Simulation summary

TiN(111), with a full layer of NH in the places of the next N, surface N atom (bonded to 3 Ti, and to Ti of the adsorbate; level with the adsorbate-free surface's top heavy atom) beside the adsorbed product of the step N-H* + TiCl4 → N-TiCl3* + HCl, coverage 1.08 per nm² by r2SCAN+rVV10 (remark: an idealized termination; the product may have lower forms) => N-Ti bond length (min) 2.01 Å, d$_{max}$(N–Ti) 2.03 Å, N–Ti bond length to the adsorbate 1.95 Å